DFT results

| formula | symmetry | theory | highest mode slope [cm-1/GPa] | highest mode Gruneisen parameter | least Gruneisen parameter of modes from 50 cm-1 | bulk modulus [GPa] |
|---|---|---|---|---|---|---|
| Mn(H2PO4)2·2H2O | P21/c, monoclinic | r2SCAN+U+rVV10 | -38.1 | -0.48 | -1.16 | 43 |